{"compound": "Ga8Se3S5", "space_group": "#1", "system": "neutral S antisite on the Se site (S_{Se}) (site 1 of 3), supercell of 32 atoms", "method": "r2SCAN+D3(BJ)-ATM", "calculated width of the largest electronic gap close to EF [eV]": 1.770, "calculated HOMO-LUMO gap [eV]": 1.770}
{"compound": "SiO2", "space_group": "#5", "system": "substitutional vanadium impurity at the Si site (site 4 of 4), x_V = 5%", "method": "HSE06", "remark": "doubtful", "calculated width of the largest electronic gap close to EF [eV]": 2.925, "experiment": "undoped SiO2 (phase not stated): band gap 9.0 eV (300 K)"}
{"compound": "paraguanajuatite (Bi2Se3)", "method": "r2SCAN0", "calculated width of the largest electronic gap close to EF [eV]": 1.554, "calculated HOMO-LUMO gap [eV]": 1.554, "experiment": "band gap 0.27 eV (tetradymite, 298 K)"}
{"compound": "chalcopyrite ZnSiAs2", "space_group": "#122", "method": "r2SCAN", "calculated width of the largest electronic gap close to EF [eV]": 1.412, "calculated HOMO-LUMO gap [eV]": 1.412, "experiment": "band gap 1.7 eV (chalcopyrite, 300 K, direct)"}
{"compound": "MgAl2O4", "space_group": "I41/amd", "method": "HSE06", "calculated width of the largest electronic gap close to EF [eV]": 7.205, "calculated HOMO-LUMO gap [eV]": 7.205}
{"compound": "hexagonal LaBr3", "space_group": "P63/m", "system": "O substituting for Br, 8.33% O", "method": "GW (G0W0@r2SCAN)", "remark": "doubtful: the cells may differ in a second way, such as a distortion that only some of them made, so their differences needn't come from the stated change", "calculated width of the largest electronic gap close to EF [eV]": 3.598, "calculated HOMO-LUMO gap [eV]": 3.300, "experiment": "undoped LaBr3 (P63/m): band gap 5.3 eV"}
{"compound": "HgMnC4N4Se4", "space_group": "#82", "method": "HSE06", "remark": "doubtful: the cell isn't fully relaxed", "calculated width of the largest electronic gap close to EF [eV]": 3.412, "calculated HOMO-LUMO gap [eV]": 3.412, "highest spin moment of any atom [μ_B]": 4.258}
{"compound": "cubic TiSrO3", "space_group": "#221", "system": "substitutional Ce impurity at the Sr site (Ce_{Sr}), x_Ce = 12.5%", "method": "HSE06", "remark": "doubtful", "calculated width of the largest electronic gap close to EF [eV]": 2.229, "net spin magnetization integrated over the cell [μ_B]": 1.948, "experiment": "undoped TiSrO3 (Pm-3m): band gap 3.2 eV (bulk)"}